First-principles data

We ran r2SCAN on the (112) surface of La3InO6 (P21/c) and found that its E$_{vac}$ − E$_{VBM}$ is 5.46 eV.

When Ge5Te2S8 (I-4) is calculated with r2SCAN, the modulus of rigidity is 14 GPa and the modulus of elasticity in tension is 34 GPa.

When K$_{19}$InSn(CN$_{2}$)$_{11}$ (P1, no. 1) is calculated with r²SCAN+rVV10, the hole self-trapping energy is 1.03 eV and the position of the hole polaron level relative to the valence band edge is 2.18 eV.

When chromium tantalum molybdenum oxide (CrTa$_{16}$Mo$_{7}$O$_{48}$) (P$\bar{1}$, no. 2) is calculated with r²SCAN+U, the mass density is 8.16 g/cm³ and the energy above the lowest-energy combination of other phases is 143 meV/atom.

We ran DD-RSH-CAM with spin-orbit coupling on Zn$_{15}$SiSe$_{6}$S$_{10}$ (R3m, no. 160) and found that its theoretical energy gap is 2.28 eV.

When potassium permanganate (Pnma, no. 62) is calculated with r²SCAN+rVV10, the formation enthalpy is -1.59 eV per atom. Experimentally, it has a formation enthalpy of -813.4 kJ/mol (298 K).

We ran r2SCAN on MgCdHfS4 (Imma) and found that its ε$_{∞}$ (r2SCAN) is 6.26.

When tantalum vanadium sulfide (Ta$_{5}$V$_{16}$S$_{40}$) (Pm, no. 6) is calculated with r2SCAN, the V/N is 19.0 Å³ per atom.

We ran HSE06, as a correction to r²SCAN+rVV10 on Li$_{2}$Ca$_{5}$(CO$_{3}$)$_{6}$·2H$_{2}$O (100) (P2$_{1}$/c, no. 14) and found that its HSE06-calculated ionization energy (IE) is 4.64 eV and its EA (HSE06, most stable surface) is -2.40 eV.

When the (011) surface of Gd2GaHf3N3 (Cmcm) is calculated with r2SCAN, the workfunction is 3.34 eV.

When scandium niobium fluoride (Sc$_{3}$Nb$_{3}$F$_{20}$) (P1, no. 1) is calculated with r2SCAN, the formation enthalpy is -3.65 eV per atom.

When LiReO4 (P3121) is calculated with HSE06, the theoretical energy gap is 6.00 eV.

When the (001) surface of RbCa2Au4 (Immm) is calculated with r2SCAN, the specific surface energy is 0.44 J m-2.

When Hg$_{2}$Mo$_{3}$I$_{7}$Br (P$\bar{1}$, no. 2) is calculated with r²SCAN+rVV10, the formation enthalpy is -0.42 eV per atom.

We ran r²SCAN+D4 on rhodium bismuth antimonide (Rh$_{2}$BiSb) (P2$_{1}$/m, no. 11) and found that its formation enthalpy is -0.37 eV per atom.

When Cs2Cd3Te4 (Ibam) is calculated with HSEsol, the theoretical energy gap is 2.40 eV. When it is measured, the band gap is 2.45 eV (direct).

We ran r2SCAN on Al$_{23}$Ge$_{6}$MoO$_{48}$ (Pm, no. 6) and found that its mass density is 4.08 g/cm³, its energy above the lowest-energy combination of other phases is 35 meV/atom and its cohesive energy of the solid is 6.07 eV per atom.

When Cs$_{2}$Ag$_{3}$Cu$_{3}$Ge$_{8}$Si$_{6}$S$_{24}$ (R3, no. 146) is calculated with r²SCAN+rVV10, the mass density is 3.70 g/cm³, the energy above the lowest-energy combination of other phases is 85 meV/atom and the cohesive energy of the solid is 3.98 eV per atom.

We ran r2SCAN on ScHfAl (Cmmm) and found that its theoretical energy gap is 0.00 eV.

When MgNi$_{8}$Pt$_{19}$Ag$_{6}$Au$_{2}$ (0001) (P$\bar{3}$m1, no. 164) (slab: large) is calculated with RPBE, the RPBE ΔE$_{ads}$(*O) is 2.48 eV, the RPBE adsorption energy of OOH is 4.42 eV and the RPBE adsorption energy of O relative to that of OOH is -1.93 eV.

We ran r²SCAN+rVV10 on scandium niobium germanide (ScNbGe$_{2}$) (Pmn2$_{1}$, no. 31) and found that its average energy of a set of vacancies is 1.77 eV.

We ran HSE06 on gadolinium lutetium scandium oxide (Gd$_{10}$Lu$_{3}$Sc$_{3}$O$_{24}$) (R$\bar{3}$, no. 148) and found that its theoretical energy gap is 5.12 eV.

We ran HSE06 on calcium tantalum oxide (CaTa$_{2}$O$_{4}$) (Pmm2, no. 25) and found that its theoretical direct band gap is 2.33 eV and its theoretical fundamental gap including spin–orbit effects is 1.85 eV.

We ran r2SCAN on γ-SrRh$_{2}$As$_{2}$ (103) and found that its workfunction is 3.89 eV.